{"formula": "hydroxylated α-quartz SiO2(0001) (9.7 geminal silanols/nm²)", "case": "etch step (*O)SiF3 + FNO(g) → *ONO + SiF4(g) (FNO breaking the last Si-O back bond; once the site has reacted with 1 HF), 1.44 nm² cell", "xc": "rev-vdW-DF2//r2SCAN+rVV10", "remark": "not checked against measurements", "E_ads of the reactant (negative if bound) [eV]": -0.25, "overall reaction energy (isolated reactants to isolated products) [eV]": 0.28, "energy of the separated products relative to the separated reactants for the best site found [eV]": 0.06, "ΔE (separated reactants → adsorbed products) [eV]": -0.10}
{"formula": "hydroxylated monoclinic HfO2(-111), with 2.3 terminal OH and 2.3 bridging OH per nm²", "case": "reaction O-H* + Cu(dmap)2 → O-Cu(dmap)* + Hdmap (first ligand exchange; dmap = 1-dimethylamino-2-propoxo), 1.31 nm² cell", "xc": "HSE06-D3(BJ)//r2SCAN+rVV10", "remark": "not checked against measurements", "reactant adsorption energy (negative if bound) [eV]": -2.33, "reaction energy ΔE, separated reactants → separated products [eV]": -0.59, "overall reaction energy at the best site found, separated reactants to separated products [eV]": -1.63, "ΔE_rxn from the separated reactants to the adsorbed products, prior to desorption [eV]": -2.79, "energy required to desorb the gaseous product [eV]": 2.20}
{"formula": "otherwise Cl-covered Ge(001)-2×1", "case": "reaction SiH3Cl(g) → SiH3* + Cl* (dissociative adsorption) at the two atoms of one dimer (bare Ge and bare Ge), 2.56 nm² cell", "xc": "RPBE//r2SCAN+rVV10", "remark": "not checked against measurements", "reactant adsorption energy (negative if bound) [eV]": -0.06, "product energy referenced to the separated reactants [eV]": -0.58}
{"formula": "clean Si(001)-2×1", "case": "reaction AsH2C(CH3)3(g) → AsHC(CH3)3* + H* (dissociative adsorption) at neighbouring atoms of two dimers in one row (bare Si and bare Si), 2.36 nm² cell", "xc": "RPBE//r2SCAN+rVV10", "remark": "not checked against measurements", "reactant adsorption energy (negative if bound) [eV]": -0.47}